Simulation summary

HSE06 hybrid DFT gives tetragonal Y4AgGa (P4/mmm) a density of states N(E) averaged over approximately E_F ± 0.2 eV of 0.979 states/eV per atom.
r2SCAN meta-GGA gives tetragonal InGa2AlSb4 (P-42m) a lowest ω_opt(Γ) (< 0 if imaginary) of 48.83 1/cm, an average lattice thermal conductivity at 300 K of 19.07 W/m-K, a κ_ph(300 K) perpendicular to the c axis of 19.09 W/m-K, a lattice thermal conductivity κ_L along c at 300 K of 19.02 W/m-K and a κ_l,avg (300 K, no isotope scattering) of 19.30 W/m-K.
DFT-LDA predicts that ScZnAlO4 (R3m) (-3.6% uniaxial strain along [0001]) has a volume of 10.3 Å3/atom.
r2SCAN+rVV10 predicts that InBN2 (P-4m2) has a calculated smallest direct gap of 1.113 eV.
r2SCAN+rVV10 gives monoclinic Cu2NiSiSe2Te2 (C2) a volume of 22.2 Å3/atom.
HSE06 hybrid DFT gives SrAgSn3 (I4mm) a lowest ω_opt(Γ) (< 0 if imaginary) of 45.32 1/cm.
r2SCAN meta-GGA gives rhombohedral Pb3SnSe4 (R-3m) ((0001) in-plane biaxial strain of -3%) a volume of 28.0 Å3/atom.
DFT (PBEsol) predicts that tetragonal Pd2CoAu (P4/mmm) has a total magnetic moment per atom of 0.64 Bohr magnetons per atom.
r2SCAN+SOC predicts that tetragonal YAu2Mg2 (I4/mmm) (keeping the YAu2Al2 lattice) has a density of states N(E) averaged over approximately E_F ± 0.2 eV of 0.506 states/eV per atom.
DFT (PBEsol) gives rhombohedral Ta2NbWS6 (R3) a lowest ω_opt(Γ) (< 0 if imaginary) of 92.14 1/cm.
r2SCAN meta-GGA gives monoclinic MgZnCd2Te4 (Cm) a lattice parameter along the a axis of 15.08 Å, a lattice parameter b of 4.531 Å, a unit-cell parameter c of 7.871 Å, a density ρ of 5.172 g/cm³, a ⟨d_NN⟩ of 2.734 Å and a cell angle beta (conventional cell) of 99.89 °.
HSE06 hybrid DFT gives Ta2Ge (I4/mmm) (on the lattice of Ta2Sn) a lowest ω_opt(Γ) (< 0 if imaginary) of 131.5 1/cm.